Relaxed structures from a DFT study of these cases:
- Si on Ga's site with added H near the interface of pseudomorphic Al0.25Ga0.75N on GaN(0001)
- Si on Ga's site near the interface of pseudomorphic Al0.25Ga0.75N on GaN(0001)

They can include metastable forms and reference structures, such as a clean host or a free molecule. Learned potentials proposed many of the starting structures, and made any amorphous part.

A periodic cell (Al20Ga139N160Si, charge -1), relaxed in HSE06:
320
Lattice="12.7344 0 0 0 11.0283 0 0 0 25.7721" pbc="T T T"
N 0.001 1.842 0.707
N 3.185 1.84 0.661
N 6.369 1.843 0.705
N 9.552 1.841 0.66
N 1.591 4.596 0.706
N 4.779 4.597 0.703
N 7.958 4.597 0.706
N 11.145 4.596 0.704
N 0.001 7.354 0.66
N 3.186 7.356 0.704
N 6.369 7.354 0.66
N 9.552 7.356 0.706
N 1.595 10.11 0.706
N 4.776 10.11 0.704
N 7.962 10.11 0.703
N 11.141 10.11 0.705
Ga 1.598 0.924 1.335
Ga 4.772 0.923 1.333
Ga 7.965 0.924 1.333
Ga 11.139 0.924 1.333
Ga 0.001 3.678 1.347
Ga 3.185 3.672 1.333
Ga 6.368 3.678 1.348
Ga 9.552 3.672 1.335
Ga 1.588 6.438 1.333
Ga 4.782 6.438 1.334
Ga 7.955 6.438 1.336
Ga 11.149 6.438 1.335
Ga 0.001 9.186 1.333
Ga 3.185 9.192 1.346
Ga 6.369 9.187 1.334
Ga 9.552 9.193 1.347
N 1.595 0.922 3.289
N 4.775 0.922 3.288
N 7.962 0.922 3.287
N 11.142 0.922 3.288
N 0.002 3.678 3.296
N 3.185 3.676 3.288
N 6.369 3.678 3.296
N 9.552 3.676 3.288
N 1.592 6.436 3.288
N 4.779 6.436 3.288
N 7.959 6.436 3.289
N 11.146 6.436 3.288
N 0.001 9.19 3.288
N 3.185 9.192 3.296
N 6.369 9.19 3.288
N 9.552 9.192 3.296
Ga 0.001 1.839 3.929
Ga 3.185 1.84 3.932
Ga 6.369 1.839 3.929
Ga 9.552 1.84 3.932
Ga 1.594 4.598 3.929
Ga 4.776 4.597 3.929
Ga 7.961 4.597 3.93
Ga 11.143 4.597 3.929
Ga 0.002 7.354 3.932
Ga 3.185 7.353 3.929
Ga 6.368 7.354 3.933
Ga 9.552 7.353 3.93
Ga 1.592 10.111 3.929
Ga 4.778 10.112 3.929
Ga 7.959 10.112 3.929
Ga 11.145 10.112 3.929
N 0.001 1.84 5.884
N 3.185 1.84 5.886
N 6.368 1.84 5.885
N 9.551 1.84 5.886
N 1.593 4.598 5.885
N 4.776 4.597 5.884
N 7.96 4.597 5.885
N 11.143 4.597 5.884
N 0.001 7.354 5.886
N 3.185 7.354 5.884
N 6.368 7.354 5.887
N 9.552 7.354 5.885
N 1.593 10.111 5.885
N 4.777 10.112 5.884
N 7.96 10.112 5.884
N 11.144 10.112 5.884
Ga 1.593 0.921 6.522
Ga 4.777 0.921 6.523
Ga 7.96 0.921 6.524
Ga 11.144 0.921 6.523
Ga 0.001 3.678 6.523
Ga 3.185 3.679 6.523
Ga 6.367 3.678 6.522
Ga 9.552 3.678 6.522
Ga 1.593 6.435 6.523
Ga 4.775 6.435 6.523
Ga 7.96 6.435 6.522
Ga 11.144 6.435 6.522
Ga 0.001 9.193 6.523
Ga 3.185 9.192 6.523
Ga 6.368 9.193 6.522
Ga 9.552 9.193 6.522
N 1.593 0.921 8.479
N 4.778 0.92 8.481
N 7.96 0.921 8.483
N 11.144 0.92 8.48
N 0.001 3.678 8.483
N 3.186 3.679 8.481
N 6.368 3.678 8.482
N 9.553 3.678 8.48
N 1.594 6.436 8.481
N 4.776 6.435 8.48
N 7.961 6.435 8.481
N 11.145 6.435 8.48
N 0.001 9.192 8.481
N 3.186 9.192 8.483
N 6.369 9.193 8.48
N 9.552 9.193 8.483
Ga 0.001 1.838 9.115
Ga 3.185 1.84 9.113
Ga 6.368 1.839 9.117
Ga 9.553 1.84 9.114
Ga 1.594 4.598 9.116
Ga 4.776 4.598 9.118
Ga 7.961 4.596 9.112
Ga 11.143 4.598 9.117
Ga 0.001 7.354 9.114
Ga 3.185 7.352 9.117
Ga 6.367 7.355 9.11
Ga 9.554 7.354 9.112
Ga 1.592 10.112 9.115
Ga 4.779 10.112 9.117
Ga 7.959 10.111 9.118
Ga 11.145 10.112 9.117
N 0 1.837 11.077
N 3.185 1.84 11.071
N 6.368 1.84 11.081
N 9.551 1.843 11.075
N 1.595 4.599 11.078
N 4.775 4.601 11.084
N 7.962 4.598 11.075
N 11.139 4.6 11.082
N -0.001 7.354 11.075
N 3.186 7.35 11.081
N 6.366 7.356 11.07
N 9.553 7.353 11.075
N 1.59 10.113 11.076
N 4.781 10.112 11.081
N 7.957 10.111 11.084
N 11.143 10.112 11.081
Ga 1.595 0.922 11.709
Ga 4.774 0.923 11.711
Ga 7.962 0.923 11.709
Ga 11.141 0.923 11.712
Ga 0.001 3.677 11.697
Ga 3.184 3.675 11.709
Ga 6.37 3.68 11.702
Ga 9.55 3.677 11.711
Ga 1.59 6.436 11.712
Ga 4.78 6.439 11.715
Ga 7.957 6.437 11.689
Ga 11.144 6.438 11.711
Ga 0.001 9.191 11.71
Ga 3.184 9.193 11.698
Ga 6.368 9.187 11.715
Ga 9.552 9.19 11.702
N 1.624 0.938 13.676
N 4.752 0.938 13.681
N 7.991 0.939 13.677
N 11.109 0.939 13.681
N 3.187 3.643 13.677
N 0.001 3.677 13.652
N 6.378 3.687 13.668
N 9.544 3.652 13.691
N 1.562 6.454 13.682
N 4.819 6.458 13.695
N 7.93 6.453 13.656
N 11.164 6.456 13.691
N 6.372 9.145 13.695
N 0 9.158 13.678
N 3.187 9.193 13.652
N 9.55 9.181 13.668
Ga 0.002 1.839 14.286
Al 3.185 1.838 14.273
Ga 6.372 1.844 14.286
Al 9.549 1.844 14.273
Ga 1.591 4.595 14.286
Ga 4.774 4.595 14.285
Ga 7.96 4.618 14.276
Ga 11.15 4.594 14.284
Al 6.388 7.343 14.272
Ga 9.535 7.345 14.276
Ga 3.186 7.359 14.285
Al 12.732 7.357 14.274
Ga 1.595 10.111 14.286
Ga 4.776 10.109 14.285
Ga 7.962 10.115 14.285
Ga 11.142 10.108 14.286
N 3.189 1.833 16.171
N 6.383 1.905 16.249
N 9.539 1.867 16.173
N 12.73 1.868 16.248
N 1.562 4.578 16.247
N 4.805 4.58 16.246
N 11.175 4.58 16.246
N 6.506 7.276 16.222
N 3.206 7.388 16.248
N 12.711 7.353 16.174
N 1.624 10.087 16.248
N 4.765 10.078 16.249
N 7.99 10.102 16.247
N 11.092 10.073 16.249
N 7.93 4.744 16.298
N 9.412 7.31 16.297
Ga 1.6 0.92 16.847
Ga 4.779 0.929 16.845
Ga 11.127 0.923 16.845
Al 0.005 3.671 16.843
Ga 3.181 3.663 16.847
Al 6.361 3.703 16.849
Ga 1.585 6.438 16.845
Si 7.951 6.442 16.849
Al 3.189 9.192 16.845
Al 9.527 9.189 16.85
Ga 7.967 0.937 16.851
Ga 9.564 3.689 16.855
Ga 4.787 6.421 16.854
Ga 11.145 6.422 16.855
Ga 6.388 9.189 16.855
Ga 12.732 9.185 16.85
N 7.925 6.457 18.638
N 0.001 3.677 18.734
N 6.369 3.683 18.732
N 3.187 9.193 18.735
N 9.548 9.191 18.732
N 1.626 0.939 18.804
N 4.748 0.941 18.802
N 7.993 0.942 18.805
N 11.108 0.94 18.802
N 3.185 3.639 18.804
N 9.552 3.645 18.802
N 1.56 6.454 18.802
N 4.811 6.453 18.8
N 11.173 6.453 18.802
N 0 9.155 18.805
N 6.372 9.155 18.801
Ga 0.002 1.846 19.408
Al 3.185 1.838 19.407
Ga 6.367 1.847 19.41
Al 9.553 1.839 19.409
Ga 1.586 4.592 19.409
Ga 4.777 4.59 19.412
Ga 7.953 4.584 19.39
Ga 11.157 4.59 19.414
Al 0.004 7.356 19.407
Ga 3.182 7.365 19.408
Al 6.361 7.359 19.38
Ga 9.561 7.368 19.389
Ga 1.6 10.108 19.41
Ga 4.767 10.11 19.409
Ga 7.967 10.113 19.413
Ga 11.139 10.109 19.408
N 3.186 1.839 21.294
N 9.551 1.843 21.293
N 7.927 4.591 21.338
N 6.382 7.347 21.264
N 0 7.354 21.292
N 9.541 7.386 21.338
N 0.001 1.877 21.364
N 6.37 1.881 21.363
N 1.56 4.578 21.364
N 4.809 4.579 21.363
N 11.177 4.579 21.364
N 3.187 7.391 21.362
N 1.626 10.092 21.365
N 4.747 10.091 21.363
N 7.993 10.094 21.363
N 11.109 10.091 21.362
Ga 1.601 0.925 21.971
Ga 4.77 0.925 21.971
Ga 7.968 0.928 21.971
Ga 11.136 0.926 21.97
Al 0.003 3.676 21.972
Ga 3.184 3.667 21.971
Al 6.369 3.681 21.965
Ga 9.551 3.672 21.965
Ga 1.586 6.439 21.97
Ga 4.788 6.44 21.962
Ga 7.952 6.44 21.974
Ga 11.15 6.44 21.965
Ga 0.001 9.183 21.97
Al 3.185 9.192 21.971
Ga 6.37 9.179 21.962
Al 9.55 9.191 21.965
N 1.628 0.941 23.924
N 4.744 0.941 23.923
N 7.995 0.94 23.922
N 11.109 0.941 23.923
N 3.186 3.638 23.923
N 9.55 3.64 23.918
N 0.001 3.678 23.861
N 6.372 3.68 23.854
N 1.559 6.455 23.922
N 4.815 6.457 23.916
N 7.926 6.455 23.92
N 11.176 6.457 23.917
N 6.37 9.148 23.916
N 0.001 9.152 23.922
N 3.186 9.192 23.86
N 9.552 9.188 23.854
Ga 0.002 1.845 24.53
Al 3.185 1.84 24.538
Ga 6.369 1.846 24.528
Al 9.552 1.84 24.537
Ga 1.589 4.594 24.529
Ga 4.783 4.595 24.526
Ga 7.956 4.594 24.531
Ga 11.148 4.595 24.527
Al 0.001 7.354 24.536
Ga 3.187 7.359 24.527
Al 6.369 7.354 24.538
Ga 9.553 7.36 24.531
Ga 1.598 10.108 24.529
Ga 4.774 10.107 24.527
Ga 7.965 10.107 24.526
Ga 11.139 10.108 24.528

A periodic cell (Al20Ga139N160Si, net moment 1 μB), relaxed in HSE06:
320
Lattice="12.7344 0 0 0 11.0283 0 0 0 25.7721" pbc="T T T"
N 3.182 1.839 0.665
N 6.366 1.842 0.708
N 9.549 1.84 0.663
N 12.732 1.841 0.709
N 1.588 4.595 0.709
N 4.776 4.596 0.706
N 7.955 4.596 0.709
N 11.142 4.595 0.707
N 3.183 7.355 0.707
N 6.366 7.353 0.664
N 9.549 7.355 0.709
N 12.732 7.353 0.663
N 1.592 10.109 0.709
N 4.773 10.109 0.707
N 7.959 10.109 0.706
N 11.138 10.109 0.708
Ga 1.595 0.923 1.337
Ga 4.769 0.923 1.336
Ga 7.962 0.923 1.335
Ga 11.135 0.923 1.336
Ga 3.182 3.672 1.335
Ga 6.365 3.677 1.35
Ga 9.549 3.672 1.337
Ga 12.732 3.677 1.349
Ga 1.585 6.437 1.335
Ga 4.778 6.437 1.336
Ga 7.952 6.437 1.338
Ga 11.146 6.437 1.337
Ga 3.182 9.191 1.348
Ga 6.366 9.186 1.336
Ga 9.549 9.191 1.35
Ga 12.732 9.185 1.336
N 1.592 0.921 3.292
N 4.772 0.921 3.291
N 7.959 0.921 3.29
N 11.139 0.921 3.291
N 3.182 3.675 3.291
N 6.365 3.677 3.3
N 9.549 3.675 3.292
N 12.732 3.677 3.299
N 1.588 6.435 3.291
N 4.776 6.435 3.291
N 7.955 6.435 3.292
N 11.142 6.435 3.292
N 3.182 9.191 3.299
N 6.365 9.189 3.291
N 9.549 9.191 3.3
N 12.732 9.189 3.291
Ga 3.182 1.839 3.934
Ga 6.365 1.838 3.931
Ga 9.549 1.839 3.934
Ga 12.732 1.838 3.931
Ga 1.591 4.597 3.931
Ga 4.772 4.597 3.931
Ga 7.958 4.596 3.932
Ga 11.14 4.597 3.931
Ga 3.182 7.352 3.931
Ga 6.365 7.353 3.935
Ga 9.549 7.352 3.932
Ga 12.733 7.353 3.934
Ga 1.589 10.111 3.931
Ga 4.774 10.111 3.931
Ga 7.956 10.111 3.931
Ga 11.142 10.111 3.931
N 3.182 1.839 5.889
N 6.365 1.839 5.888
N 9.548 1.839 5.89
N 12.732 1.839 5.888
N 1.59 4.597 5.888
N 4.773 4.596 5.888
N 7.957 4.596 5.888
N 11.14 4.596 5.888
N 3.181 7.353 5.888
N 6.365 7.354 5.89
N 9.549 7.353 5.888
N 12.732 7.353 5.889
N 1.589 10.11 5.888
N 4.774 10.111 5.888
N 7.957 10.111 5.888
N 11.141 10.111 5.888
Ga 1.589 0.92 6.524
Ga 4.774 0.92 6.525
Ga 7.956 0.92 6.526
Ga 11.141 0.92 6.524
Ga 3.182 3.678 6.525
Ga 6.364 3.677 6.524
Ga 9.549 3.677 6.524
Ga 12.732 3.677 6.524
Ga 1.59 6.434 6.525
Ga 4.772 6.434 6.524
Ga 7.957 6.434 6.524
Ga 11.141 6.434 6.524
Ga 3.182 9.191 6.525
Ga 6.365 9.193 6.524
Ga 9.549 9.192 6.524
Ga 12.732 9.192 6.525
N 1.59 0.92 8.482
N 4.774 0.92 8.483
N 7.957 0.92 8.485
N 11.14 0.92 8.483
N 3.183 3.678 8.483
N 6.364 3.677 8.485
N 9.55 3.677 8.482
N 12.732 3.677 8.486
N 1.59 6.435 8.483
N 4.773 6.434 8.482
N 7.957 6.434 8.483
N 11.141 6.434 8.482
N 3.183 9.191 8.486
N 6.366 9.192 8.482
N 9.548 9.192 8.485
N 12.732 9.191 8.483
Ga 3.182 1.839 9.114
Ga 6.365 1.838 9.118
Ga 9.549 1.839 9.115
Ga 12.732 1.837 9.116
Ga 1.591 4.597 9.117
Ga 4.773 4.597 9.119
Ga 7.958 4.595 9.113
Ga 11.139 4.597 9.118
Ga 3.182 7.352 9.118
Ga 6.363 7.354 9.111
Ga 9.55 7.353 9.113
Ga 12.732 7.353 9.115
Ga 1.589 10.111 9.116
Ga 4.775 10.111 9.118
Ga 7.956 10.11 9.119
Ga 11.141 10.111 9.118
N 3.182 1.839 11.073
N 6.365 1.839 11.082
N 9.548 1.841 11.076
N 12.731 1.836 11.078
N 1.592 4.598 11.079
N 4.773 4.599 11.085
N 7.959 4.596 11.076
N 11.136 4.599 11.083
N 3.183 7.349 11.083
N 6.363 7.354 11.071
N 9.55 7.352 11.076
N 12.731 7.352 11.076
N 1.587 10.111 11.077
N 4.778 10.111 11.082
N 7.954 10.11 11.085
N 11.14 10.111 11.082
Ga 1.592 0.921 11.71
Ga 4.771 0.922 11.711
Ga 7.959 0.922 11.71
Ga 11.138 0.922 11.712
Ga 3.181 3.674 11.709
Ga 6.367 3.679 11.702
Ga 9.547 3.676 11.711
Ga 12.733 3.676 11.698
Ga 1.587 6.435 11.712
Ga 4.777 6.437 11.716
Ga 7.954 6.436 11.689
Ga 11.141 6.437 11.712
Ga 3.181 9.192 11.699
Ga 6.365 9.186 11.716
Ga 9.549 9.189 11.703
Ga 12.733 9.19 11.711
N 1.621 0.937 13.676
N 4.749 0.937 13.68
N 7.988 0.937 13.677
N 11.105 0.937 13.681
N 3.183 3.641 13.677
N 6.375 3.686 13.668
N 9.54 3.651 13.691
N 12.731 3.676 13.652
N 1.559 6.453 13.682
N 4.815 6.456 13.695
N 7.927 6.452 13.656
N 11.16 6.455 13.691
N 6.369 9.144 13.695
N 3.183 9.192 13.653
N 9.546 9.18 13.668
N 12.731 9.157 13.678
Al 3.182 1.837 14.273
Ga 6.369 1.843 14.287
Al 9.545 1.842 14.274
Ga 12.733 1.838 14.286
Ga 1.588 4.594 14.286
Ga 4.771 4.594 14.285
Ga 7.956 4.617 14.276
Ga 11.146 4.593 14.284
Al 6.385 7.342 14.272
Ga 9.531 7.344 14.276
Ga 3.183 7.358 14.285
Al 12.729 7.356 14.274
Ga 1.592 10.11 14.286
Ga 4.772 10.107 14.286
Ga 7.958 10.114 14.285
Ga 11.139 10.107 14.287
N 3.187 1.832 16.171
N 6.38 1.903 16.248
N 9.536 1.866 16.173
N 12.727 1.866 16.247
N 1.559 4.577 16.246
N 4.802 4.579 16.245
N 11.172 4.578 16.245
N 6.503 7.275 16.223
N 3.203 7.386 16.248
N 12.709 7.352 16.174
N 1.621 10.085 16.247
N 4.763 10.076 16.248
N 7.987 10.101 16.246
N 11.089 10.072 16.248
N 7.927 4.742 16.296
N 9.409 7.308 16.297
Ga 1.597 0.919 16.848
Ga 4.776 0.927 16.846
Ga 11.124 0.922 16.846
Al 0.002 3.67 16.844
Ga 3.178 3.662 16.848
Ga 1.582 6.436 16.846
Si 7.949 6.44 16.85
Al 3.186 9.191 16.846
Ga 7.964 0.935 16.852
Al 6.357 3.702 16.85
Ga 9.561 3.687 16.857
Ga 4.784 6.42 16.855
Ga 11.142 6.42 16.856
Ga 6.385 9.188 16.856
Al 9.524 9.188 16.851
Ga 12.729 9.184 16.851
N 7.922 6.455 18.638
N 6.365 3.682 18.732
N 12.732 3.676 18.735
N 3.183 9.191 18.735
N 9.545 9.19 18.732
N 1.623 0.938 18.804
N 4.745 0.939 18.801
N 7.99 0.941 18.805
N 11.105 0.938 18.802
N 3.182 3.638 18.803
N 9.548 3.644 18.802
N 1.557 6.453 18.801
N 4.807 6.451 18.8
N 11.17 6.452 18.801
N 6.369 9.153 18.801
N 12.731 9.154 18.805
Ga -0.001 1.844 19.41
Al 3.181 1.837 19.408
Ga 6.364 1.846 19.411
Al 9.549 1.837 19.41
Ga 1.583 4.591 19.41
Ga 4.774 4.589 19.414
Ga 7.949 4.583 19.391
Ga 11.154 4.589 19.416
Al 0.001 7.355 19.408
Ga 3.178 7.364 19.41
Al 6.358 7.357 19.382
Ga 9.558 7.367 19.391
Ga 1.597 10.107 19.411
Ga 4.764 10.108 19.41
Ga 7.964 10.112 19.415
Ga 11.136 10.108 19.41
N 3.183 1.838 21.295
N 9.548 1.842 21.294
N 7.924 4.59 21.339
N 6.379 7.346 21.265
N 9.538 7.385 21.338
N 12.731 7.352 21.293
N 6.367 1.879 21.363
N 12.732 1.875 21.364
N 1.558 4.577 21.364
N 4.806 4.577 21.363
N 11.173 4.577 21.364
N 3.185 7.39 21.363
N 1.623 10.09 21.365
N 4.744 10.089 21.363
N 7.989 10.093 21.363
N 11.106 10.09 21.363
Ga 1.598 0.924 21.973
Ga 4.767 0.924 21.973
Ga 7.965 0.926 21.973
Ga 11.133 0.924 21.973
Al 0 3.675 21.974
Ga 3.181 3.666 21.973
Al 6.366 3.68 21.967
Ga 9.548 3.671 21.968
Ga 1.583 6.437 21.972
Ga 4.785 6.439 21.964
Ga 7.949 6.439 21.976
Ga 11.147 6.439 21.967
Al 3.182 9.191 21.973
Ga 6.367 9.178 21.965
Al 9.547 9.19 21.966
Ga 12.733 9.182 21.972
N 1.625 0.94 23.925
N 4.741 0.94 23.924
N 7.992 0.939 23.924
N 11.106 0.939 23.925
N 3.183 3.638 23.925
N 9.546 3.639 23.919
N 6.369 3.679 23.856
N 12.732 3.677 23.863
N 1.556 6.454 23.924
N 4.812 6.455 23.917
N 7.923 6.454 23.922
N 11.173 6.455 23.919
N 6.366 9.148 23.918
N 3.183 9.191 23.862
N 9.549 9.187 23.856
N 12.732 9.152 23.924
Al 3.182 1.839 24.541
Ga 6.366 1.845 24.53
Al 9.549 1.839 24.539
Ga 12.733 1.844 24.532
Ga 1.586 4.593 24.532
Ga 4.78 4.594 24.528
Ga 7.953 4.593 24.534
Ga 11.145 4.594 24.529
Ga 3.183 7.358 24.529
Al 6.365 7.353 24.541
Ga 9.55 7.358 24.533
Al 12.732 7.353 24.538
Ga 1.595 10.107 24.532
Ga 4.77 10.106 24.53
Ga 7.962 10.105 24.528
Ga 11.136 10.107 24.53

A periodic cell (Al20Ga139HN160Si), relaxed in r2SCAN:
321
Lattice="12.7344 0 0 0 11.0283 0 0 0 25.7721" pbc="T T T"
N 3.181 1.839 0.666
N 6.364 1.842 0.711
N 9.548 1.84 0.665
N 12.732 1.841 0.712
N 1.588 4.595 0.712
N 4.775 4.596 0.711
N 7.955 4.596 0.711
N 11.141 4.596 0.709
N 3.181 7.356 0.712
N 6.364 7.354 0.667
N 9.548 7.355 0.711
N 12.732 7.353 0.665
N 1.591 10.11 0.712
N 4.771 10.11 0.711
N 7.958 10.109 0.711
N 11.138 10.109 0.712
Ga 1.595 0.923 1.337
Ga 4.768 0.923 1.337
Ga 7.962 0.923 1.335
Ga 11.135 0.923 1.336
Ga 3.181 3.671 1.337
Ga 6.364 3.678 1.349
Ga 9.549 3.672 1.336
Ga 12.731 3.678 1.348
Ga 1.584 6.437 1.336
Ga 4.778 6.437 1.337
Ga 7.951 6.438 1.337
Ga 11.145 6.437 1.336
Ga 3.181 9.192 1.349
Ga 6.364 9.186 1.337
Ga 9.548 9.191 1.349
Ga 12.732 9.185 1.336
N 1.592 0.921 3.294
N 4.772 0.921 3.293
N 7.959 0.921 3.292
N 11.139 0.921 3.292
N 3.182 3.675 3.293
N 6.365 3.677 3.3
N 9.549 3.675 3.292
N 12.733 3.677 3.3
N 1.589 6.435 3.293
N 4.775 6.435 3.293
N 7.955 6.435 3.293
N 11.143 6.435 3.292
N -0.001 9.189 3.293
N 3.182 9.191 3.3
N 6.365 9.189 3.293
N 9.549 9.191 3.3
Ga 3.182 1.839 3.935
Ga 6.366 1.837 3.931
Ga 9.549 1.839 3.933
Ga 12.733 1.838 3.93
Ga 1.591 4.596 3.931
Ga 4.773 4.596 3.931
Ga 7.958 4.596 3.93
Ga 11.141 4.596 3.93
Ga -0.001 7.353 3.934
Ga 3.182 7.352 3.931
Ga 6.365 7.353 3.934
Ga 9.55 7.352 3.93
Ga 1.59 10.11 3.932
Ga 4.774 10.11 3.931
Ga 7.957 10.111 3.93
Ga 11.142 10.11 3.93
N 0 1.838 5.886
N 3.184 1.838 5.889
N 6.366 1.837 5.887
N 9.55 1.838 5.887
N 1.592 4.596 5.887
N 4.774 4.596 5.886
N 7.958 4.595 5.886
N 11.142 4.595 5.885
N 0.001 7.352 5.888
N 3.183 7.352 5.887
N 6.366 7.353 5.888
N 9.551 7.352 5.886
N 1.592 10.109 5.888
N 4.775 10.109 5.887
N 7.958 10.11 5.885
N 11.143 10.11 5.886
Ga 1.591 0.918 6.524
Ga 4.775 0.918 6.525
Ga 7.958 0.919 6.524
Ga 11.143 0.919 6.522
Ga 0 3.676 6.524
Ga 3.183 3.676 6.525
Ga 6.365 3.676 6.523
Ga 9.551 3.676 6.522
Ga 1.593 6.434 6.525
Ga 4.774 6.433 6.524
Ga 7.959 6.433 6.522
Ga 11.143 6.433 6.522
Ga 0 9.191 6.524
Ga 3.184 9.19 6.527
Ga 6.367 9.191 6.523
Ga 9.55 9.192 6.523
N 1.593 0.917 8.479
N 4.775 0.915 8.48
N 7.959 0.918 8.478
N 11.143 0.919 8.476
N 0.001 3.676 8.481
N 3.184 3.675 8.48
N 6.365 3.675 8.48
N 9.552 3.676 8.476
N 1.594 6.434 8.48
N 4.775 6.433 8.478
N 7.959 6.433 8.477
N 11.145 6.433 8.477
N 0.001 9.19 8.479
N 3.185 9.188 8.485
N 6.367 9.19 8.477
N 9.551 9.193 8.48
Ga 0.001 1.835 9.115
Ga 3.185 1.836 9.116
Ga 6.367 1.835 9.115
Ga 9.551 1.838 9.113
Ga 1.594 4.596 9.117
Ga 4.774 4.597 9.118
Ga 7.96 4.594 9.11
Ga 11.142 4.596 9.115
Ga 3.186 7.349 9.124
Ga 0.002 7.352 9.115
Ga 6.366 7.353 9.111
Ga 9.553 7.352 9.111
Ga 1.592 10.108 9.119
Ga 4.779 10.107 9.123
Ga 7.956 10.109 9.118
Ga 11.146 10.111 9.116
N 0.002 1.832 11.07
N 3.186 1.835 11.069
N 6.366 1.832 11.07
N 9.551 1.838 11.065
N 1.597 4.597 11.072
N 4.772 4.6 11.076
N 7.96 4.593 11.063
N 11.14 4.597 11.072
N 3.19 7.345 11.082
N 0.004 7.351 11.069
N 6.367 7.352 11.062
N 9.555 7.353 11.064
N 1.593 10.107 11.075
N 4.784 10.104 11.081
N 7.953 10.11 11.076
N 11.149 10.113 11.071
Ga 1.594 0.917 11.713
Ga 4.776 0.914 11.715
Ga 7.962 0.921 11.712
Ga 11.141 0.922 11.713
Ga 0.003 3.674 11.693
Ga 3.184 3.672 11.712
Ga 6.364 3.673 11.692
Ga 9.549 3.675 11.707
Ga 1.592 6.433 11.718
Ga 4.787 6.436 11.728
Ga 7.959 6.434 11.688
Ga 11.145 6.436 11.709
Ga 0.001 9.187 11.715
Ga 3.186 9.187 11.706
Ga 6.372 9.178 11.727
Ga 9.553 9.195 11.693
N 0.005 3.672 13.634
N 6.359 3.671 13.636
N 7.938 6.447 13.635
N 9.552 9.201 13.637
N 1.624 0.931 13.672
N 4.748 0.925 13.676
N 7.991 0.942 13.671
N 11.107 0.944 13.674
N 3.183 3.634 13.671
N 9.541 3.648 13.668
N 1.564 6.452 13.68
N 4.831 6.454 13.699
N 11.167 6.458 13.671
N 6.379 9.13 13.698
N 0 9.153 13.675
N 3.189 9.184 13.653
Ga 0.002 1.838 14.287
Al 3.186 1.83 14.276
Ga 6.367 1.837 14.286
Al 9.547 1.851 14.285
Ga 1.591 4.591 14.288
Ga 4.772 4.589 14.289
Ga 7.942 4.605 14.258
Ga 11.148 4.593 14.272
Ga 3.194 7.348 14.297
Al 6.416 7.324 14.318
Ga 9.536 7.364 14.258
Al 12.729 7.35 14.287
Ga 1.595 10.103 14.291
Ga 4.784 10.095 14.295
Ga 7.963 10.117 14.29
Ga 11.143 10.114 14.287
N 3.189 1.822 16.17
N 0.004 1.864 16.243
N 6.365 1.887 16.242
N 9.539 1.881 16.178
N 1.565 4.573 16.243
N 4.786 4.571 16.243
N 11.207 4.559 16.204
N 7.847 4.665 16.213
N 6.567 7.238 16.249
N 12.708 7.343 16.18
N 9.439 7.417 16.214
N 1.629 10.077 16.247
N 7.986 10.121 16.244
N 11.102 10.094 16.244
N 3.219 7.376 16.252
N 4.775 10.056 16.251
Ga 1.598 0.91 16.848
Ga 4.78 0.907 16.846
Ga 11.122 0.94 16.846
Al 0.005 3.67 16.836
Ga 3.176 3.66 16.849
Al 6.34 3.688 16.835
Ga 1.583 6.435 16.846
Al 3.195 9.179 16.848
Al 9.53 9.213 16.835
Ga 12.727 9.176 16.849
Ga 7.966 0.948 16.852
Ga 9.542 3.754 16.867
Si 8.151 6.324 16.926
Ga 4.836 6.421 16.854
Ga 11.08 6.405 16.866
Ga 6.413 9.142 16.855
H 9.438 5.581 17.48
N 6.363 3.683 18.728
N 12.726 3.678 18.731
N 7.87 6.485 18.723
N 3.181 9.193 18.739
N 9.543 9.19 18.728
N 1.621 0.94 18.805
N 4.74 0.942 18.802
N 7.985 0.939 18.809
N 11.104 0.936 18.804
N 3.177 3.638 18.806
N 9.54 3.617 18.831
N 1.557 6.454 18.804
N 4.796 6.452 18.807
N 11.19 6.472 18.83
N 0 9.158 18.806
N 6.36 9.162 18.807
Al 3.179 1.84 19.407
Ga 6.364 1.85 19.408
Al 9.546 1.828 19.417
Ga 12.728 1.847 19.407
Ga 1.578 4.593 19.407
Ga 4.773 4.593 19.41
Ga 7.95 4.595 19.403
Ga 11.139 4.597 19.409
Al 0.007 7.362 19.415
Ga 3.176 7.36 19.407
Al 6.336 7.369 19.399
Ga 9.548 7.36 19.402
Ga 1.595 10.11 19.41
Ga 4.764 10.113 19.408
Ga 7.959 10.109 19.411
Ga 11.134 10.105 19.406
N 3.18 1.84 21.297
N 9.546 1.835 21.306
N 0.001 7.357 21.304
N 6.364 7.354 21.288
N 6.364 1.881 21.366
N 12.73 1.878 21.366
N 1.554 4.578 21.366
N 4.803 4.578 21.367
N 7.919 4.588 21.356
N 11.171 4.579 21.368
N 3.18 7.393 21.367
N 9.537 7.39 21.356
N 1.622 10.094 21.368
N 4.739 10.093 21.367
N 7.987 10.092 21.367
N 11.105 10.089 21.365
Ga 1.594 0.926 21.971
Ga 4.765 0.926 21.971
Ga 7.96 0.924 21.974
Ga 11.133 0.922 21.973
Ga 3.178 3.67 21.971
Al 6.362 3.68 21.97
Ga 9.546 3.671 21.965
Al 12.729 3.678 21.972
Ga 1.583 6.438 21.974
Ga 4.777 6.439 21.97
Ga 7.944 6.442 21.975
Ga 11.145 6.44 21.965
Al 3.18 9.193 21.972
Ga 6.362 9.185 21.97
Al 9.545 9.192 21.969
Ga 12.732 9.187 21.973
N 1.623 0.942 23.928
N 4.737 0.941 23.928
N 7.989 0.94 23.93
N 11.105 0.94 23.929
N 3.18 3.638 23.927
N 9.545 3.638 23.924
N 6.365 3.679 23.862
N 12.731 3.678 23.865
N 1.554 6.454 23.93
N 4.808 6.456 23.926
N 7.92 6.456 23.928
N 11.172 6.457 23.923
N 3.18 9.192 23.865
N 6.363 9.151 23.926
N 9.547 9.191 23.862
N 12.731 9.153 23.93
Al 3.18 1.84 24.54
Ga 6.364 1.845 24.531
Al 9.547 1.84 24.538
Ga 12.731 1.844 24.531
Ga 1.585 4.594 24.531
Ga 4.776 4.595 24.53
Ga 7.952 4.595 24.531
Ga 11.142 4.596 24.527
Ga 3.181 7.359 24.531
Al 6.363 7.354 24.541
Ga 9.548 7.358 24.531
Al 12.731 7.354 24.538
Ga 1.593 10.11 24.531
Ga 4.768 10.109 24.53
Ga 7.959 10.108 24.53
Ga 11.135 10.108 24.531
